DFT results

Crystal & Space group & Case & Method & Remark & Result \\
\hline
Cu & Fm-3m & interstitial C paired with interstitial O, separated by 3.75 Å, 1 host atom adjacent to both, 6 Cu around C, 6 Cu around O, 108-site supercell & r2SCAN & not checked against measurements & binding energy (positive if they attract) 0.117 eV \\
Al & Fm-3m & pair of substitutional cobalt (replacing aluminum) and interstitial oxygen atoms, 3.37 Å pair in a 108-site cell, 2 host atoms common to both first shells, O–Al coordination number 4 & PBEsol on rescaled r2SCAN geometries & not checked against measurements; takes r2SCAN's k-mesh correction, which is too large for this functional; too high if the lone guest has a lower state with a moment; may not be converged with the k-mesh & binding energy (positive if they attract) 0.058 eV \\
one Se atom on free-standing pristine monolayer h-BN & - & - & rev-vdW-DF2 on r2SCAN+rVV10 geometries & barely checked against measurements & binding energy (at its deepest site, against the free atom, positive if bound) 0.67 eV \\
Mo & Im-3m & Al-N pair (Al on Mo's site and interstitial N), 108-site supercell, 1.83 Å apart, sharing 4 host neighbours, N beside 5 Mo & r2SCAN & not checked against measurements; the interaction reaches far, so further shells and periodic images may matter & binding energy (positive if they attract) 0.723 eV \\
one Re atom on free-standing single-layer h-BN with a tetravacancy (one N and its three neighbours) where O replaces each of the 6 rim atoms & - & - & HSE06+rVV10 on r2SCAN+rVV10 geometries & the same calculation in r2SCAN+rVV10 missed its lab check; a second code binds it more weakly & binding energy (at its deepest site, against the free atom, positive if bound) 0.29 eV; energy relative to the free atom (at the transition state for passing through) 1.29 eV \\
isolated Mo atom on suspended defect-free graphene, strained 2% biaxially in tension & - & - & r2SCAN+rVV10 & this method missed its lab check & binding energy (at its deepest site, against the free atom, positive if bound) 0.37 eV; energy relative to the free atom (at the transition state for passing through) 6.07 eV; energy relative to bulk Mo (at its deepest site) 5.63 eV; energy relative to bulk Mo (at the transition state for passing through) 12.06 eV \\
Pd single atom on freestanding graphene with a one-hexagon pore whose 6 edge atoms are singly passivated by F & - & - & r2SCAN+rVV10 & this method missed its lab check & binding energy (at its deepest site, against the free atom, positive if bound) 1.83 eV; energy relative to the free atom (at the transition state for passing through) 0.15 eV; energy relative to bulk Pd (at its deepest site) 2.61 eV; energy relative to bulk Pd (at the transition state for passing through) 4.59 eV; energy relative to an adatom on the pristine sheet (at its deepest site) -0.31 eV; energy relative to an adatom on the pristine sheet (at the transition state for passing through) 1.67 eV \\
single Co atom on freestanding 1T-PtS$_2$ monolayer with two S vacancies at nearest sites on opposite faces & - & - & HSE06+rVV10 on r2SCAN+rVV10 geometries & the same calculation in r2SCAN+rVV10 missed its lab check; the empty opening is metastable; a lower state that displaces an atom of the sheet isn't counted & binding energy (at its deepest site, against the free atom, positive if bound) 3.73 eV; energy relative to an adatom on the pristine sheet (at its deepest site) -2.06 eV \\
one lead atom on an unsupported 1H-phase WS$_2$ monolayer with one sulfur vacancy on the upper side & - & - & HSE06+rVV10 on r2SCAN+rVV10 geometries & the same calculation in r2SCAN+rVV10 missed its lab check & binding energy (at its deepest site, against the free atom, positive if bound) 3.28 eV; energy relative to the free atom (at the transition state for passing through) 5.38 eV; energy relative to an adatom on the pristine sheet (at its deepest site) -2.34 eV; energy relative to an adatom on the pristine sheet (at the transition state for passing through) 6.33 eV \\
Ru & P6$_3$/mmc & pair of substitutional titanium (replacing ruthenium) and interstitial carbon atoms, 96-site cell, d$_{pair}$ = 4.52 Å, 1 host neighbor in common, CN(C–Ru) = 6 & PBEsol on rescaled r2SCAN geometries & not checked against measurements; may not be converged with the k-mesh & binding energy (positive if they attract) 0.056 eV \\
single Na atom on freestanding 1T-PtSe$_2$ monolayer with two Se vacancies at nearest sites on opposite faces & - & - & RPBE on r2SCAN+rVV10 geometries & the same calculation in r2SCAN+rVV10 missed its lab check & binding energy (at its deepest site, against the free atom, positive if bound) 2.18 eV; energy relative to the free atom (at the transition state for passing through) -0.46 eV; energy relative to an adatom on the pristine sheet (at its deepest site) -0.96 eV; energy relative to an adatom on the pristine sheet (at the transition state for passing through) 0.76 eV \\
Hf adatom on free-standing graphene with a 21.8° tilt grain boundary of pentagon-heptagon pairs & - & - & r2SCAN+rVV10 & this method missed its lab check & binding energy (at its deepest site, against the free atom, positive if bound) 2.77 eV; energy relative to the free atom (at the transition state for passing through) 1.69 eV; energy relative to bulk Hf (at its deepest site) 3.92 eV; energy relative to bulk Hf (at the transition state for passing through) 8.38 eV; energy relative to an adatom on the pristine sheet (at its deepest site) -1.13 eV; energy relative to an adatom on the pristine sheet (at the transition state for passing through) 3.33 eV \\
isolated Cu atom on free-standing monolayer 1H-MoS$_2$ stretched biaxially by 2%, with two closest-spaced S vacancies on opposite faces & - & - & rev-vdW-DF2 on r2SCAN+rVV10 geometries & the same calculation in r2SCAN+rVV10 missed its lab check & binding energy (at its deepest site, against the free atom, positive if bound) 2.89 eV; energy relative to the free atom (at the transition state for passing through) -0.91 eV; energy relative to an adatom on the pristine sheet (at its deepest site) -1.47 eV; energy relative to an adatom on the pristine sheet (at the transition state for passing through) 0.52 eV \\
Bi single atom on defective free-standing 1H-WSe$_2$ monolayer with a seven-atom vacancy (1 W + its 6 Se neighbours) & - & - & r2SCAN+rVV10 & this method missed its lab check; the empty opening is metastable & binding energy (at its deepest site, against the free atom, positive if bound) 5.85 eV; energy relative to bulk Bi (at its deepest site) -3.31 eV; energy relative to an adatom on the pristine sheet (at its deepest site) -5.56 eV \\
single-atom Ca on a free-standing graphene monolayer with a 4-atom vacancy (central C + 3 first neighbours) & - & - & HSE06+rVV10 on r2SCAN+rVV10 geometries & the same calculation in r2SCAN+rVV10 missed its lab check & binding energy (at its deepest site, against the free atom, positive if bound) 4.14 eV; energy relative to the free atom (at the transition state for passing through) -3.31 eV; energy relative to an adatom on the pristine sheet (at its deepest site) -3.23 eV; energy relative to an adatom on the pristine sheet (at the transition state for passing through) -2.41 eV \\
single-atom In on a free-standing graphene monolayer with a C divacancy & - & - & r2SCAN+rVV10 & this method missed its lab check & binding energy (at its deepest site, against the free atom, positive if bound) 2.47 eV; energy relative to the free atom (at the transition state for passing through) -1.52 eV; energy relative to bulk In (at its deepest site) 0.17 eV; energy relative to bulk In (at the transition state for passing through) 1.13 eV; energy relative to an adatom on the pristine sheet (at its deepest site) -1.53 eV; energy relative to an adatom on the pristine sheet (at the transition state for passing through) -0.58 eV \\
one Fe atom on free-standing graphene with a divacancy whose 4 rim atoms are alternately substituted by N and O & - & - & rev-vdW-DF2 on r2SCAN+rVV10 geometries & the same calculation in r2SCAN+rVV10 missed its lab check & binding energy (at its deepest site, against the free atom, positive if bound) 3.92 eV; energy relative to an adatom on the pristine sheet (at its deepest site) -3.37 eV \\
single Cd atom on freestanding h-BN monolayer with a 21.8° tilt grain boundary of pentagon-heptagon (5-7) pairs containing B-B bonds & - & - & RPBE on r2SCAN+rVV10 geometries & the same calculation in r2SCAN+rVV10 missed its lab check & binding energy (at its deepest site, against the free atom, positive if bound) -0.11 eV; energy relative to the free atom (at the transition state for passing through) 7.67 eV; energy relative to an adatom on the pristine sheet (at its deepest site) -0.01 eV; energy relative to an adatom on the pristine sheet (at the transition state for passing through) 7.55 eV \\
one Na adatom on freestanding perfect h-BN monolayer with the in-plane lattice expanded by 2% biaxially & - & - & HSE06+rVV10 on r2SCAN+rVV10 geometries & the same calculation in r2SCAN+rVV10 missed its lab check & binding energy (at its deepest site, against the free atom, positive if bound) 0.14 eV; energy relative to the free atom (at the transition state for passing through) 9.33 eV \\
single Cr atom on freestanding 1H-WS$_2$ monolayer with an S divacancy formed by removing the top and bottom S atoms of one column & - & - & rev-vdW-DF2 on r2SCAN+rVV10 geometries & the same calculation in r2SCAN+rVV10 missed its lab check & binding energy (at its deepest site, against the free atom, positive if bound) 2.43 eV; energy relative to the free atom (at the transition state for passing through) 0.45 eV; energy relative to an adatom on the pristine sheet (at its deepest site) -1.36 eV; energy relative to an adatom on the pristine sheet (at the transition state for passing through) 1.52 eV \\
single Cr atom on freestanding 1H-WSe$_2$ monolayer with two adjacent Se vacancies in the top Se layer & - & - & RPBE on r2SCAN+rVV10 geometries & the same calculation in r2SCAN+rVV10 missed its lab check & binding energy (at its deepest site, against the free atom, positive if bound) 2.26 eV; energy relative to the free atom (at the transition state for passing through) 0.48 eV; energy relative to an adatom on the pristine sheet (at its deepest site) -1.85 eV; energy relative to an adatom on the pristine sheet (at the transition state for passing through) 0.88 eV \\
Ag adatom on freestanding h-BN monolayer with a B vacancy, biaxially stretched by 6% & - & - & HSE06+rVV10 on r2SCAN+rVV10 geometries & the same calculation in r2SCAN+rVV10 missed its lab check & binding energy (at its deepest site, against the free atom, positive if bound) 3.94 eV; energy relative to the free atom (at the transition state for passing through) -3.32 eV; energy relative to an adatom on the pristine sheet (at its deepest site) -3.73 eV; energy relative to an adatom on the pristine sheet (at the transition state for passing through) -3.12 eV \\
Ag adatom on free-standing graphene with a 21.8° tilt grain boundary of pentagon-heptagon pairs & - & - & RPBE on r2SCAN+rVV10 geometries & the same calculation in r2SCAN+rVV10 missed its lab check & binding energy (at its deepest site, against the free atom, positive if bound) -0.15 eV; energy relative to the free atom (at the transition state for passing through) 7.63 eV; energy relative to an adatom on the pristine sheet (at its deepest site) -0.09 eV; energy relative to an adatom on the pristine sheet (at the transition state for passing through) 7.38 eV \\
NiAl & Pm-3m & pair of oxygen atoms substituting for nickel in off-center positions, CsCl type structure, 108-site supercell, 2.64 Å apart, on lattice sites 2.86 Å apart, sharing no host neighbours, one O beside 1 Ni and 4 Al, one O beside 4 Al & RPBE on rescaled r2SCAN geometries & not checked against measurements; may include binding to the vacancy beside O; the interaction reaches far, so further shells and periodic images may matter & binding energy (positive if they attract) 1.181 eV \\